Crystal	Space group	Method	Formation energy [eV per atom]
monoclinic silver bismuth copper oxide AgBi2Cu3O7	No. 10	r2SCAN	-0.81